DFT results

Crystal & System & Functional & Remark & Hf-177 isotropic HFCC [MHz] & ¹⁷⁷Hf anisotropic hyperfine parameter b (A∥ = a + 2b) [MHz] \\
\hline
m-HfO2 & scandium-vacancy pair (ScHf–VO), charge +2, spin 1/2, on the O site with 3 Hf at a mean 2.08 Å, about C1 symmetry, nucleus: Hf with 7 O at 2.04 to 2.26 Å, 4.61 Å from the atom with the most spin & r²SCAN on HSE06 geometries & the isotropic part lacks core polarization & 2.96 & 1.32 \\